Calculated properties

Calculations on cesium potassium silver fluoride (CsKAgF6) (#5) with r²SCAN yield a magnitude of the K quadrupole coupling constant of 3.98 MHz, a maximum potassium nuclear quadrupole resonance (NQR) frequency of 2.00 MHz, a zz component of the Ag electric-field-gradient tensor in its principal axis system of -19.8 ×10²¹ V/m² and an asymmetry parameter η of the Ag EFG tensor of 0.00. With r²SCAN, we obtain for CaLa2Rh4Ga3 (P-4m2) a magnitude of the La quadrupole coupling constant of 28.3 MHz and a maximum lanthanum nuclear quadrupole resonance (NQR) frequency of 6.06 MHz. Calculations on corundum-type Lu2S3 with r²SCAN yield a magnitude of the S quadrupole coupling constant of 4.27 MHz and a maximum sulfur nuclear quadrupole resonance (NQR) frequency of 2.15 MHz. With r²SCAN, we obtain for Zr3Rh2PdZn2Al (Amm2) a magnitude of the Al quadrupole coupling constant of 2.56 MHz and a maximum aluminum nuclear quadrupole resonance (NQR) frequency of 0.737 MHz.